1. K2AgIrCl6 in P-3m1: HSE ρ 3.384 g/cm3, mean distance to the closest neighbouring atom 2.577 angstrom, lattice constant a 6.978 angstrom, cell length c 6.878 angstrom, average distance from the K site to its 9 nearest neighbors 3.422 angstrom